DFT results

Formula & Case & Method & Total outer-water charge (IAO) [e] \\
\hline
[NbO(C2H3O2)(OH)2(H2O)2](aq) & octahedral, singlet, ligand bound by 1 carboxyl O; ligand, in any protonation state: acetate & ωB97M-V/SMD//B3LYP-D4 with 12 explicit outer waters & 0.07 \\
[Te(C2H3O2)(OH)3(H2O)2](aq) & octahedral, singlet, ligand bound by 1 carboxyl O; ligand, in any protonation state: acetate & ωB97M-V/SMD//B3LYP-D4 with 12 explicit outer waters & 0.05 \\